First-principles data

compound	case	method	smallest Mg-Mg separation within the cluster [Å]	nearest-neighbor distance to a surface Mo atom [Å]	cluster charge by Bader (QTAIM) partitioning [e]	Hirshfeld-partitioned net spin moment on the supported cluster [μ_B]	cluster–support adhesion energy, E_adh (gas-phase cluster fixed in the adsorbed geometry as reference, positive for binding) [eV]
4-atom Mg nucleus on a Mo(110) substrate	most stable isomer lying flat on the surface	r2SCAN+rVV10	3.11	2.75	4.32	0.0	8.73